diamond cubic elemental silicon in Fd$\bar{3}$m, V$_{Si}$-Li$_{i}$ complex, net magnetization 3 μB (q = 0), 2 μB (q = -1) by r2SCAN + one-dimensional multiphonon theory with HSE06 coupling (remark: the spin is unsure; from an extrapolated curve; other routes probably dominate; such values missed their lab check badly, and real capture can be far faster) => direct multiphonon hole capture cross-section at 300 K, charge state -1 6.7e-17 cm²
TaC/Al$_{0.67}$Sc$_{0.33}$N/TaC stack in short circuit ((0001)-oriented wurtzite film, Ta-terminated (111) electrodes), 8-cation-plane alloy slab with ordered zigzag chains of the minor cation, TaC in the NaCl structure epitaxially strained to the slab, atomically abrupt contacts, no domain walls by PBEsol on r2SCAN+rVV10 geometries (remark: the same calculation in r2SCAN+rVV10 missed its lab check; carriers spilled into the film in r2SCAN+rVV10, so barriers and fields reflect a pinned band edge, not the interface; includes any change in the interface's bonding) => change in electron barrier height on polarisation reversal (pointing away from the electrode minus towards it) 1.11 eV
4H-carborundum in P6$_{3}$mc, Cu$_{C}$ defect, 4H polytype, C k site, charge state +3, Cu relaxed off-site, free-carrier scattering neglected, defect concentration 1×10²⁰ cm⁻³ by HSE06 (partly with r2SCAN force constants) + T-matrix and Boltzmann transport (remark: the same calculation in r2SCAN missed its lab check on dopants that give free carriers; from a small supercell, whose images affect the defect strongly) => avg. phonon-defect scattering rate (ΔM only, f = 2 THz) 0.27 ns⁻¹, avg. phonon-defect scattering rate (ΔM only, f = 3 THz) 1.7 ns⁻¹, avg. phonon-defect scattering rate (ΔM only, f = 4 THz) 7.2 ns⁻¹, avg. phonon-defect scattering rate (ΔM only, f = 6 THz) 110 ns⁻¹, avg. phonon-defect scattering rate (ΔM only, f = 8 THz) 120 ns⁻¹, avg. phonon-defect scattering rate (ΔM only, f = 12 THz) 56 ns⁻¹
anatase TiO2 in I41/amd, Cl migration by the interstitial mechanism, path: the lowest for long-range travel within one plane, charge +1 by GGA-PBEsol (remark: a rival form or path lies close; not checked against measurements) => activation volume for migration (positive when the barrier increases with pressure) 4.9 Å^3, strain derivative of the migration barrier for biaxial strain in the (001) plane (tensile positive) 12 meV/%, lower limit over orientations of the slope of hopping barrier versus tensile strain, uniaxial loading along [100] -123 meV/%, maximum strain derivative of the migration barrier over orientations, uniaxial stress along [100] (tensile strain positive) 133 meV/%